{"compound": "zinc blende carborundum", "system": "-1.2% uniaxial strain parallel to [001]", "method": "GW (G0W0@PBE)", "calculated smallest direct gap [eV]": 5.605, "lab value": "unstrained SiC (3C, F-43m): smallest direct gap 5.8 eV (X5v-X1c critical point transition, assigned with band calculation, reflectivity)"}